Simulation summary

formula, symmetry, functional, volume [Å³/atom]
ZnBeS₂, No. 33, r2SCAN meta-GGA, 16.8
CH, No. 62, r2SCAN+rVV10, 8.5
Sn₄GeSiSe₃S₅, No. 1, r2SCAN+rVV10, 25.6
MgSn₃, No. 221, r2SCAN meta-GGA, 25.5
Sr4Dy2NiAl2O11, C2/m, r2SCAN meta-GGA, 12.5
Bi₃Co₂NbO₉, No. 7, r2SCAN+U, 12.9
SrHf₃S₆, No. 12, r2SCAN+rVV10, 23.7
SiBCP, No. 156, HSE06 hybrid DFT, 11.2